DFT results

GFN1-xTB (tight binding) run on ordered Ga0.25Al0.75P0.75Sb0.25 (space group P3m1, no. 156) finished: min. optical phonon freq. at Γ (imag. as negative) = 25.54 cm⁻¹
DFT (PBEsol) run on ordered KI0.25Cl0.25Br0.5 (space group I-4, no. 82), biaxially strained by +0.75% in the (001) plane finished: min. optical phonon freq. at Γ (imag. as negative) = 32.88 cm⁻¹, average electronic part of the relative permittivity = 2.125, long-wavelength refractive index n_∞ averaged over polarisation directions = 1.458, optical birefringence (extraordinary minus ordinary) = -0.004
MACE-MPA-0 (machine-learned potential) run on BaSrCuSb2 (space group Cmc21, no. 36) finished: min. optical phonon freq. at Γ (imag. as negative) = 38.05 cm⁻¹
PET-OMat-S (machine-learned potential) run on In3GaP3Sb (space group R3m), +3% uniaxial strain along [1-100], other dimensions held finished: min. optical phonon freq. at Γ (imag. as negative) = 38.76 cm⁻¹
r2SCAN meta-GGA run on Sc5Al2N7 (space group R-3m, no. 166), biaxially strained by +0.5% in the (0001) plane finished: min. optical phonon freq. at Γ (imag. as negative) = 92.93 cm⁻¹, direction-averaged lattice contribution to the thermal conductivity at 300 K = 16.73 W/m-K, lattice thermal conductivity κ_⊥ (normal to c) at 300 K = 16.84 W/m-K, c-axis lattice thermal conductivity at 300 K = 16.51 W/m-K, average lattice thermal conductivity of the isotopically pure crystal at 300 K = 16.73 W/m-K
DFT (PBEsol) run on TaW4 (space group R-3m, no. 166) finished: min. optical phonon freq. at Γ (imag. as negative) = 165.6 cm⁻¹
DFT (PBEsol) run on ordered Ti0.5Hf0.5B (space group Amm2, no. 38) finished: min. optical phonon freq. at Γ (imag. as negative) = 244.8 cm⁻¹, λ_ep = 0.328, mean free path l_e of conduction electrons at 300 K = 5.873 nm
PET-OMAD-S (machine-learned potential) run on HfSi3C4 (space group Amm2, no. 38) finished: min. optical phonon freq. at Γ (imag. as negative) = 121.1 cm⁻¹